Computed values

Crystal & Symmetry & Functional & ΔE$_{mix}$ vs. R$\bar{3}$m ScInTe$_2$ and R$\bar{3}$m ScTlTe$_2$ [meV atom⁻¹] \\
\hline
Sc$_3$TlIn$_2$Te$_6$ & C2/m, #12 & BEEF-vdW & 0.550 \\